r2SCAN molecular dynamics run on F-modified a-InGaZnO4 (O → 2 F, 0.9 per nm²), initially bare, recoil ejection of F from the surface, kick along the outward normal to the F atom, which has 1 F-In and 1 F-Ga bonds to the surface and is outermost, 1.16 nm² cell at 0 K (remark: not checked against measurements; a learned potential made the glass) finished: est. post-escape outward K.E. of F (recoil energy 6.613 eV) = 0.31 eV, est. post-escape outward K.E. of F (recoil energy 8.398 eV) = 2.19 eV